amorphous In-Ga oxide (In:Ga = 2:1), O atom (bonded to 3 In; 3.21 Å from the defect) at interstitial H (charge +1; as a hydroxyl; nearest metals In at 2.5 Å, In at 2.6 Å, Ga at 2.6 Å, In at 3.0 Å and In at 3.3 Å)
functional: HSE06 on r2SCAN geometries
remark: such values missed their lab check; a learned potential made the glass
¹⁷O QCC (C_Q): 5.64 MHz

the reaction AlH(CH3)2* → Al(CH3)2* + H* on Al/Rh-terminated RhAl(110) precovered with 5.9 Cl per nm², 1.01 nm² cell
functional: optB88-vdW//rev-vdW-DF2
remark: the same calculation in rev-vdW-DF2 missed its lab check on clean surfaces' barriers; the layer rearranges into a higher form than its reference, and a lower one may exist
ETS − E(separately adsorbed products): 0.15 eV
ETS relative to the gas-phase reactant: -2.04 eV

aqueous MoO₂(OH)-OMoO₂OH + HF₂⁻ reaction (Mo–O cleavage, MoO₃ cluster model), 3 additional explicit water molecules, 1 M etchant, pathway in which the metal first binds the incoming group
functional: ωB97M-V/SMD//B3LYP-D4
remark: this method missed its lab check; includes the metal's uptake of water; the metal may hold too few waters; forms with a further bridge, which can be much lower, were left out
reactant-complex free energy at 25 °C, referenced to the free reactants: -17.2 kJ/mol
G(first intermediate) − G(separated reactants) at 25 °C (intermediate with the bond intact and a new non-water group on the metal): -26.8 kJ/mol
Gibbs free energy change from the isolated reactants to transition state 3 (molybdenum–oxygen bond scission) at 25 °C: -17.6 kJ/mol

hydroxylated anatase TiO₂(001) surface with a terminal OH density of 4.7 nm⁻², reaction OH* + NH3 → NH2* + H2O (surface group's replacement), surface supercell of 1.28 nm²
functional: transition-state theory on ωB97M-V//r2SCAN+rVV10
remark: not checked against measurements; a barrierless path may exist; the barrier may be largely the molecule's release from another site; the products lie above the transition state
log k (base 10, s⁻¹) referenced to the adsorbed state, T = 300 °C: 3.0
log k (base 10, s⁻¹) referenced to the adsorbed state, T = 400 °C: 4.5